Within rev-vdW-DF2//r²SCAN+rVV10, the reaction AsH2* → AsH* + H* (decomposition of an adsorbed fragment; the group's H moves to a surface As atom that is three or more bonds from its site, and its As atom bonds to a surface Ga atom that is two bonds from its site) at a threefold atom at the trench's edge and the dimer atom that it bears (Ga-AsH2 and As-H) on otherwise clean GaAs(001)-β2(2×4) (2.55 nm² cell) (remark: not checked against measurements) is found to have an energy change of the reaction of 0.58 eV. the reaction RuO(cod)* → Ru(cod)* + O* on Ru(0001) (cod: 1,5-cyclooctadiene) was studied in optB88-vdW//rev-vdW-DF2 (remark: this method puts whole depositions too far uphill), where its reaction energy with each species adsorbed separately equals -0.10 eV. Within HSE06-D3(BJ)//r²SCAN+rVV10, the reaction N (adatom) + As (top layer) → N (top layer) + As (adatom) (an adatom's exchange into the top layer) on clean InAs(110) surface (1.57 nm² cell) (remark: not checked against measurements) is found to have an energy change of the reaction of 0.66 eV and an energy of reaction to the product, lowest-energy site found of 0.11 eV. the reaction MoCpCl* → Mo(Cp)* + Cl* on Mo(110) was studied in rev-vdW-DF2 (remark: this method puts whole depositions too far uphill), where its reaction energy with each species adsorbed separately equals 0.06 eV. The reaction Mo(MeCp)(CO)2(NO) → O* + C8H7MoNO2* (Mo(MeCp)(CO)2(NO) = dicarbonyl(methylcyclopentadienyl)(nitrosyl)molybdenum) at a full inhibitor layer of bis(dimethylamino)dimethylsilane (bound by SiMe2(NMe2)2 → SiC4H12N* + C2H6N*; 1.1 per nm²), less one molecule per cell, on clean (100) surface of TiN (1.78 nm² cell) was studied in optB88-vdW//r²SCAN+rVV10 (remark: not checked against measurements; its electronic state is in doubt), where its energy of the adsorbed products relative to the separated reactants equals -3.33 eV. scission of surface-bound CH₃N(CH)CH into surface-bound CH₃NCH and CH on the Al/Ir termination of IrAl(110) was studied in r²SCAN+rVV10//rev-vdW-DF2 (remark: not checked against measurements), where its reaction energy with each species adsorbed separately equals 0.41 eV. Within RPBE//rev-vdW-DF2, the reaction AlCpCl2* → AlCl2* + (Cp)* on Al/Ni-terminated NiAl(110) (remark: this method puts whole depositions too far uphill) is found to have a reaction energy with each species adsorbed separately of 0.22 eV. The reaction O-H* + WCl5 → O-WCl4* + HCl on amorphous SiO2 with 4.1 OH per nm² (1.45 nm² cell) was studied in optB88-vdW//r²SCAN+rVV10 (remark: not checked against measurements; one patch of a glass that a learned potential made; the slab has a lower form), where its energy of the adsorbed products relative to the separated reactants equals -0.64 eV, its reaction energy from the separated reactants to the separated products equals -0.58 eV, its annealed-surface reaction energy, separated reactants to separated products equals -0.72 eV and its energy of desorption of the volatile product equals 0.06 eV. Within optB88-vdW//rev-vdW-DF2, the reaction cyclo[CCHCHCHCH]* → cyclo[CCCHCHCH]* + H* on Si-terminated C49-TiSi2(021) (axes a < c < b) (remark: not checked against measurements) is found to have a reaction energy with each species adsorbed separately of -0.40 eV. the reaction chain-C6* → CCCCC* + C* on Rh(211) (chain-C6: a chain of bare carbon atoms) was studied in RPBE//rev-vdW-DF2 (remark: not checked against measurements), where its reaction energy with each species adsorbed separately equals -0.28 eV. Within RPBE//r²SCAN+rVV10, the reaction GeH3* → GeH2* + H* (decomposition of an adsorbed fragment; the group's H moves to a surface Si atom that is three or more bonds from its site, and its Ge atom bonds to a surface Si atom that is two bonds from its site) at the two atoms of one dimer (Si-GeH3 and Si-H) on clean Si(001)-(2×1) apart from the reaction site (2.36 nm² cell) (remark: not checked against measurements) is found to have an energy of reaction to the product, lowest-energy site found of -0.86 eV. The reaction Si-O + H2O → Si-OH + H-O of one molecule with one Si-O bond in phosphosilicate glass with one P to eight Si (modelled as Si32P4O74) (at one 1.62 Å bond picked as typical, with the attacked Si bonded to 4 O, and the leaving O to 2 Si at an angle of 137° to the bond) was studied in PBE0-D3(BJ) on r²SCAN+rVV10 geometries (remark: the same calculation in r2SCAN+rVV10 missed its lab check on reaction energies; the glass is a bond-switching model; includes a lasting rearrangement of the glass), where its E(product) − E(empty glass) − E(free molecule) equals 0.22 eV. The ligand transfer F* + HCl → Cl* + HF, which hands Cl to a top Mg atom (originally bonded to 5 F) on MgF₂(110) (1.58 nm² cell) was studied in r²SCAN+rVV10 (remark: not checked against measurements; the ligand ends on another atom), where its reaction energy from the separated reactants to the separated products equals 0.35 eV. The reaction Ta-N + HF → Ta-F + H-N of one molecule with one Ta-N bond in Ta₃N₅ (amorphous) (at one 2.16 Å bond picked as typical, with the attacked Ta bonded to 7 N, and the leaving N to 4 Ta at angles of 101°, 102° and 138° to the bond) was studied in r²SCAN+rVV10 (remark: this method missed its lab check on reaction energies; a learned potential made the glass; other bonds change too; the search is unsure in glasses with a metal; the molecule falls apart with no barrier; the search may have missed a lower form), where its E(product) − E(empty glass) − E(free molecule) equals 0.45 eV. Within RPBE//rev-vdW-DF2, the elementary step SiClI₂* + * → SiI₂* + Cl* on tetragonal WSi₂(112) with Si termination (remark: not checked against measurements; a pose with a barely broken bond is lower) is found to have a reaction energy with each species adsorbed separately of -0.37 eV. Within RPBE//rev-vdW-DF2, cyclo[CH(SiH₃)CHCHCHCH]* → C5H5* + SiH₃* on the Si-terminated (011) surface of MnP-type RhSi (b < a < c) (remark: not checked against measurements; a pose with a barely broken bond is lower) is found to have a reaction energy with each species adsorbed separately of -0.63 eV. the reaction NH3* → NH2* + H* on W(110) was studied in r²SCAN+rVV10//rev-vdW-DF2 (remark: not checked against measurements), where its reaction energy with each species adsorbed separately equals -1.01 eV. the surface reaction CHC(ads) → CH(ads) + C(ads) on aluminum-terminated γ-TiAl(110) was studied in optB88-vdW//rev-vdW-DF2 (remark: not checked against measurements), where its reaction energy with each species adsorbed separately equals -0.20 eV. Within rev-vdW-DF2, the reaction CH* → C* + H* on Ir(111) precovered with 7.8 CH per nm² (1.03 nm² cell) (remark: not checked against measurements) is found to have a reaction energy with each species adsorbed separately of 0.85 eV. Within r²SCAN+rVV10, the reaction Si(nBu)(OH)3 → Si(nBu)(OH)2* + OH* (Si(nBu)(OH)3 = butyltrihydroxysilane) on bare Cu(111) (0.88 nm² cell) (remark: not checked against measurements) is found to have an adsorbed-product state energy with respect to the isolated reactants (with annealing of the surface) of -0.32 eV. The reaction [C4H9S]* + HfI4 → I* + [C4H9S]HfI3 at a full inhibitor layer of butanethiol (bound by BuSH + OH* → C4H9S* + H2O; 3.3 per nm²), less one molecule per cell, on a-HfO₂ with a surface OH coverage of 6.7 per nm² (1.19 nm² cell) was studied in rev-vdW-DF2//r²SCAN+rVV10 (remark: not checked against measurements; in the adsorbed product the ligand only bridges to the surface; one patch of a glass that a learned potential made), where its energy of the adsorbed products relative to the separated reactants equals -1.21 eV. Within r²SCAN+rVV10//rev-vdW-DF2, the reaction Mo(N(CH3)2)3N* + H* → Mo(N(CH3)2)2N* + HN(CH3)2* on Mo/N-terminated β-Mo2N(001) (remark: this method puts whole depositions too far uphill) is found to have a reaction energy with each species adsorbed separately of -0.14 eV. Within r²SCAN+rVV10, the reaction Si-O + H2O → Si-OH + H-O of one molecule with one Si-O bond in H-containing amorphous SiOCN (11 at.% H, simulated as Si₄₀O₄₀N₁₈C₁₀H₁₄) (at one 1.67 Å bond picked for a low product, with the attacked Si bonded to 3 O and 1 C, and the leaving O to 2 Si at an angle of 172° to the bond) (remark: this method missed its lab check on reaction energies; the glass is a bond-switching model) is found to have an E(product) − E(empty glass) − E(free molecule) of -1.16 eV. the reaction Pt(MeCp)* → Pt* + (MeCp)* on Pt(111) was studied in RPBE//rev-vdW-DF2 (remark: this method puts whole depositions too far uphill), where its reaction energy with each species adsorbed separately equals 0.96 eV.